Crystal & Symmetry & System & Functional & Remark & Result \\
\hline
VTaGa₂Li₂S₈ & C2/m, No. 12 & - & DFT-PBEsol & doubtful: the cell and its end members may not have kept one structure & energy of mixing from LiGaVS4 and LiGaTaS4 in the Imma structure -18.59 meV/atom \\
Zn₄MgS₄Se & Cm, No. 8 & neutral zinc vacancy (V_Zn) (site 4 of 4), 30-atom cell, from the pure elements & MACE-MPA-0 (machine-learned potential) & - & defect formation energy 3.8 eV \\